Formula & Symmetry & Case & Theory & Remark & Result \\
\hline
BiInS (4 0 $\bar{1}$) surface & C2/m & Bi termination above InS, from the bulk band edges & HSE06 hybrid DFT & - & electron affinity χ 4.17 eV \\
Li$_2$In$_2$SiSe$_6$ & Cc & V$_{\mathrm{Li}}$, Wyck. 4a, frac. coords. 0 0.1 0 & HSE06 hybrid DFT & further charges may be stable & (0/-1) level relative to the valence band maximum 0.39 eV; (0/-1) level's depth below the conduction band minimum 2.06 eV \\